| Compound | Symmetry | Case | Method | Result | measured |
|---|---|---|---|---|---|
| TiCrC2 | P63/mmc | - | r2SCAN | density 5.68 g/cm³; cohesive energy 6.28 eV/atom; states at Fermi level 0.08 per eV per atom | - |
| CsLi2CuS2 | I4/mmm | - | r2SCAN+rVV10 | density 3.42 g/cm³; energy above competing phases 51 meV/atom; cohesive energy 3.53 eV/atom | - |
| H5O2I | Cm | - | r2SCAN+rVV10 | density 2.65 g/cm³; cohesive energy 3.20 eV/atom | - |
| UPdAsH | P3m1 | - | r2SCAN | density 10.91 g/cm³; cohesive energy 4.43 eV/atom; states at Fermi level 0.653 per eV per atom | - |
| Lu2WRu3 | P-3m1 | - | PBE | density 13.53 g/cm³; cohesive energy 6.41 eV/atom; states at Fermi level 0.29 per eV per atom | - |
| NaSbTe2 | R-3m | - | r2SCAN | density 5.24 g/cm³; energy above competing phases -27 meV/atom; cohesive energy 2.58 eV/atom | NaSbTe2 (cubic, Fm-3m): density 5.24 g/cm³ (X-ray density, metastable, quenched) |
| RbYSe2 | R-3m | - | r2SCAN | density 4.49 g/cm³; energy above competing phases -160 meV/atom; cohesive energy 4.52 eV/atom | - |
| eta-AlF3 | - | NSP calculation | r2SCAN | density 2.50 g/cm³; cohesive energy 5.41 eV/atom | AlF3 (R-3c): density 3.197 g/cm³ (293 K), cohesive energy 2067.5 kJ/mol (298 K, standard enthalpy of atomisation) |
| Ca2Ni7ZnB2 | R-3m | - | r2SCAN | density 6.35 g/cm³; energy above competing phases 90 meV/atom; cohesive energy 4.44 eV/atom; states at Fermi level 0.19 per eV per atom | - |
| CuRhO(AsO4) | C2/c | - | r2SCAN | density 5.83 g/cm³; cohesive energy 4.31 eV/atom | - |
| P2S19 | R3 | - | r2SCAN+D4 | density 1.76 g/cm³ | - |
| Tl2Cu2SiSe4 | C2 | - | r2SCAN+rVV10 | density 7.15 g/cm³; energy above competing phases 24 meV/atom; cohesive energy 3.58 eV/atom | - |